KO3I [P21/m] | MACE-MPA-0 (machine-learned potential) | heat of formation -1.14 eV atom⁻¹ [measured: formation enthalpy -1.053 eV/atom (monoclinic, 298 K)]
ordered Mg0.2Cd0.8S [R3m] | r2SCAN meta-GGA | heat of formation -0.96 eV atom⁻¹
monoclinic LaTaO4 | MACE-MPA-0 (machine-learned potential) | heat of formation -3.44 eV atom⁻¹
Ba8Mg [I4/mmm] | AM05 (remark: doubtful: it includes the strain energy of another functional's geometry) | heat of formation 0.10 eV atom⁻¹
orthorhombic antiperovskite Sr3SiO | AM05 (remark: doubtful: it includes the strain energy of another functional's geometry) | heat of formation -1.48 eV atom⁻¹
Ca5AuZn4 [P4/mmm] | HSE06 hybrid DFT (remark: doubtful: it includes the strain energy of another functional's geometry) | heat of formation -0.29 eV atom⁻¹
LaPt2Zn4 [P4_2/mnm] | r2SCAN meta-GGA | heat of formation -0.74 eV atom⁻¹
KNaPdS2 [Cmc21] | PET-OMAD-S (machine-learned potential) | heat of formation -0.90 eV atom⁻¹